When Ti2VCN2 [Imm2] is calculated with DFT (r2SCAN), the electronic density of states near the Fermi level (within about 0.2 eV) is 0.440 states/eV per atom. When Cu2H [C2/m] is calculated with DFT (PBE), the mean radius of the first coordination shell around the copper site is 1.908 angstrom. When W2MoS6 [P3m1] is calculated with GFN1-xTB (tight binding) (remark: doubtful: it relaxed to a cell whose proportions differ from the given one's by over 8%), the lowest ω_opt(Γ) (< 0 if imaginary) is 21.00 cm^-1. When an ultrathin sheet of Al2 Se1 Te1 is calculated with HSE06@PBE (remark: doubtful), the E_vac − E_CBM is 3.38 eV. We ran DFT (PBEsol) on Ag5 Cl3 I2 [#71] and found that its a-axis lattice constant is 4.045 angstrom, its unit cell dimension b is 5.718 angstrom, its c-axis length is 19.77 angstrom, its crystallographic density Dx is 6.533 g/cm^3, its nearest-neighbor distance averaged over all atoms is 2.755 angstrom and its minimum distance from Cl to its nearest neighbors is 2.701 angstrom. We ran CHGNet 0.3.0+D3(BJ) (machine-learned potential) on Al1 N3 Sc2 [#164] (-1.6% uniaxial strain along [0001]) (remark: without LO-TO splitting) and found that its ω_max(Γ) is 635 cm^-1. When K3MoI6 [Fm-3m] is calculated with DFT (r2SCAN), the magnetic moment per atom is 0.30 μB per atom. When PbZnS2 [P63mc] is calculated with rVV10, the lowest ω_opt(Γ) (< 0 if imaginary) is 21.10 cm^-1.